Simulation summary

With RPBE on r²SCAN geometries, we obtain for a Mn dopant on an Al site in tetragonal niobium trialuminide (NbAl3) in I4/mmm (lowest-energy inequivalent site, rich limits bounded by the elemental phases or spontaneous vacancy formation, competing compounds not considered) (remark: not checked against measurements) a solution energy (Nb-rich, Mn from bulk Mn) of 0.28 eV and a solution energy (Al-rich, Mn from bulk Mn) of 0.83 eV.

With transition-state theory on rev-vdW-DF2 with r²SCAN+rVV10's prefactor, we obtain for an isolated Re adatom on the bare AlN(10-10) surface (remark: the same calculation in r2SCAN+rVV10 missed its lab check on barriers; assumes that the spin changes freely along the path; functionals disagree on its spin) a rate per path of hopping in the easiest direction (25 °C) of 100000 s⁻¹, a rate per path of hopping in the easiest direction (100 °C) of 3e+06 s⁻¹, a rate per path of hopping in the easiest direction (250 °C) of 1.4e+08 s⁻¹ and a rate per path of hopping in the easiest direction (400 °C) of 1.2e+09 s⁻¹.